Calculated properties

Q: What does r2SCAN meta-GGA give for LaPt5Ge2 (space group Immm)?
A: The bulk modulus B is 174 GPa.

Task: estimate the r2SCAN meta-GGA result for La2Au6Ga (space group P-3m1).
Answer: bulk modulus B 98 GPa

Task: estimate the r2SCAN meta-GGA result for LaY2Rh3 (space group P-3m1).
Answer: bulk modulus B 106 GPa

Q: What does r2SCAN meta-GGA give for MgZrPd2Sb2 (space group I-42d)?
A: The bulk modulus B is 108 GPa.

Q: What does r2SCAN+rVV10 give for Cs2SeCl6 (space group Fm-3m)?
A: The bulk modulus B is 16 GPa.

Task: estimate the r2SCAN meta-GGA result for Sc2Rh3Ga (space group P-3m1).
Answer: bulk modulus B 169 GPa

Task: estimate the r2SCAN meta-GGA result for AgGe2AsS6 (space group C2/c).
Answer: bulk modulus B 33 GPa

Q: What does r2SCAN+rVV10 give for Sr2As (space group I4/mmm)?
A: The bulk modulus B is 35 GPa.

Q: What does r2SCAN+U give for SrTi11O20 (space group P-1)?
A: The bulk modulus B is 152 GPa.

Q: What does r2SCAN meta-GGA give for Ca2Pt2In3Ge (space group Cm)?
A: The bulk modulus B is 78 GPa.

Task: estimate the r2SCAN+rVV10 result for Rb2TeSe4 (space group C2/m).
Answer: bulk modulus B 21 GPa

Q: What does r2SCAN meta-GGA give for NiAuSb (space group F-43m)?
A: The bulk modulus B is 122 GPa.